DFT results

DFT (LDA) predicts that GaAl3O6 (R32) (R32-type order, 38% pairs of dissimilar atoms) (remark: doubtful: it includes the strain energy of another functional's geometry) has an E − E(R3 ordering) of 0.719 meV atom⁻¹.